First-principles data

At the DFT (PBEsol) level, Ca$_{2}$Cs$_{2}$AsSb in No. 99 shows a shear modulus (VRH average) of 10.33 GPa, an aggregate Young's modulus Y (VRH) of 26.35 GPa, an elastic stiffness c11 of 40.82 GPa, an elastic stiffness c12 of 6.35 GPa and an elastic stiffness c13 of 12.86 GPa.
According to PET-OMAD-S (machine-learned potential), HfRuSi in Pnma has a shear modulus (VRH average) of 88.06 GPa, an aggregate Young's modulus Y (VRH) of 228.3 GPa, a ν$_{H}$ of 0.296, an aggregate compressional wave velocity V$_{P}$ of 5.255 km s⁻¹, a polycrystalline transverse sound velocity of 2.828 km s⁻¹ and a θ$_{D}$^el of 377.3 K.
According to MACE-MPA-0 (machine-learned potential), Ru$_{2}$VNb in No. 123 has a shear modulus (VRH average) of 66.43 GPa, an aggregate Young's modulus Y (VRH) of 181.2 GPa, an elastic stiffness c11 of 299.9 GPa, an elastic stiffness c12 of 165.3 GPa, an elastic stiffness c13 of 185.0 GPa and an elastic stiffness c33 of 332.1 GPa.
At the PET-OMAD-S (machine-learned potential) level, AgBiSBr2 in Cmcm shows a shear modulus (VRH average) of 18.06 GPa, an aggregate Young's modulus Y (VRH) of 47.64 GPa, a ν$_{H}$ of 0.319, an aggregate compressional wave velocity V$_{P}$ of 3.182 km s⁻¹, a polycrystalline transverse sound velocity of 1.640 km s⁻¹ and a θ$_{D}$^el of 186.6 K.
According to DFT (PBEsol), PbNaCsF$_{6}$ in No. 149 has a shear modulus (VRH average) of 7.42 GPa, an aggregate Young's modulus Y (VRH) of 19.65 GPa, an elastic stiffness c11 of 31.91 GPa, an elastic stiffness c12 of 17.87 GPa and an elastic stiffness c13 of 12.68 GPa.
At the PET-OMAD-S (machine-learned potential) level, CaZrO3 in R3c shows a shear modulus (VRH average) of 71.67 GPa, an aggregate Young's modulus Y (VRH) of 184.8 GPa, an elastic stiffness c11 of 273.5 GPa, an elastic stiffness c12 of 122.0 GPa, an elastic stiffness c13 of 95.75 GPa and an elastic stiffness c33 of 181.0 GPa. When CaZrO3 (Pnma) is measured, the Young's modulus is 180 GPa (ceramic).
At the PBEsol+D3(BJ) level, ordered GaTe$_{0.5}$S$_{0.5}$ in No. 186 shows a shear modulus (VRH average) of 22.36 GPa, an aggregate Young's modulus Y (VRH) of 56.50 GPa, an elastic stiffness c11 of 91.26 GPa, an elastic stiffness c12 of 25.75 GPa and an elastic stiffness c13 of 17.97 GPa.
According to PET-OMat-S (machine-learned potential), Al$_{2}$Ga$_{2}$Sc$_{3}$N$_{7}$ in No. 166 has a shear modulus (VRH average) of 141.5 GPa, an aggregate Young's modulus Y (VRH) of 347.0 GPa, an elastic stiffness c11 of 425.8 GPa, an elastic stiffness c12 of 123.8 GPa, an elastic stiffness c13 of 83.31 GPa and an elastic stiffness c33 of 469.5 GPa.
At the PET-MAD-S 1.6 (machine-learned potential) level, MoSiC$_{2}$ in No. 160 shows a shear modulus (VRH average) of 108.4 GPa, an aggregate Young's modulus Y (VRH) of 278.2 GPa, an elastic stiffness c11 of 387.7 GPa, an elastic stiffness c12 of 127.1 GPa, an elastic stiffness c13 of 115.0 GPa and an elastic stiffness c33 of 435.0 GPa.
At the DFT (PBEsol) level, CuSrN in No. 131 shows a shear modulus (VRH average) of 44.28 GPa, an aggregate Young's modulus Y (VRH) of 114.5 GPa, an elastic stiffness c11 of 215.9 GPa, an elastic stiffness c12 of 40.17 GPa, an elastic stiffness c13 of 48.67 GPa and an elastic stiffness c33 of 137.4 GPa.
At the DFT (PBEsol) level, CrTi2SiC4 in P3m1 shows a shear modulus (VRH average) of 60.21 GPa, an aggregate Young's modulus Y (VRH) of 163.0 GPa, an elastic stiffness c11 of 298.3 GPa, an elastic stiffness c12 of 145.3 GPa, an elastic stiffness c13 of 143.0 GPa and an elastic stiffness c33 of 229.9 GPa.
According to PET-MAD-S 1.6 (machine-learned potential), NaTaF6 in Fm-3m has a shear modulus (VRH average) of 8.23 GPa, an aggregate Young's modulus Y (VRH) of 22.33 GPa, an elastic stiffness c11 of 69.14 GPa, an elastic stiffness c12 of 4.60 GPa, an elastic stiffness c44 of 1.60 GPa and a ν$_{H}$ of 0.357.